Computed values

Within DFT-r2SCAN, BeNa2B2O5 (C2/c) (temperature: 300 K) is found to have a size of cubic forces relative to harmonic forces in per cent for classical thermal motion of 14, a Γ_4ph as a percentage of Γ_total for heat-carrying phonons of 20 and a coherence contribution to lattice thermal conductivity in percent of 15.
Within r2SCAN+U, strontium chromium tin oxide (SrCr2SnO6) (R3) (temperature: 300 K) is found to have a size of cubic forces relative to harmonic forces in per cent for classical thermal motion of 14, a Γ_4ph as a percentage of Γ_total for heat-carrying phonons of 4 and a coherence contribution to lattice thermal conductivity in percent of 2.
indium gallium nitride (InGa3N4) (Cm) (temperature: 300 K) was studied in DFT-r2SCAN, where its size of cubic forces relative to harmonic forces in per cent for classical thermal motion equals 15, its Γ_4ph as a percentage of Γ_total for heat-carrying phonons equals 5 and its coherence contribution to lattice thermal conductivity in percent equals 0.00.
zinc silicate-II (temperature: 600 K) was studied in DFT-r2SCAN, where its size of cubic forces relative to harmonic forces in per cent for classical thermal motion equals 21, its Γ_4ph as a percentage of Γ_total for heat-carrying phonons equals 13 and its coherence contribution to lattice thermal conductivity in percent equals 9.
Within r2SCAN+rVV10, ThK2SeS2 (C2/m) (temperature: 300 K) is found to have a size of cubic forces relative to harmonic forces in per cent for classical thermal motion of 20, a Γ_4ph as a percentage of Γ_total for heat-carrying phonons of 14 and a coherence contribution to lattice thermal conductivity in percent of 9.
Within DFT-r2SCAN, Nb3Rh (Pm-3n) (at 600 K) is found to have a size of cubic forces relative to harmonic forces in per cent for classical thermal motion of 15, a Γ_4ph as a percentage of Γ_total for heat-carrying phonons of 13 and a coherence contribution to lattice thermal conductivity in percent of 2.
Within DFT-r2SCAN, beta-boron oxide (Cmc21) (temperature: 300 K) is found to have a size of cubic forces relative to harmonic forces in per cent for classical thermal motion of 10, a Γ_4ph as a percentage of Γ_total for heat-carrying phonons of 2 and a coherence contribution to lattice thermal conductivity in percent of 0.00.
Within DFT-r2SCAN, PbZrO4 (I41md) (at 300 K) is found to have a size of cubic forces relative to harmonic forces in per cent for classical thermal motion of 16, a Γ_4ph as a percentage of Γ_total for heat-carrying phonons of 6 and a coherence contribution to lattice thermal conductivity in percent of 5.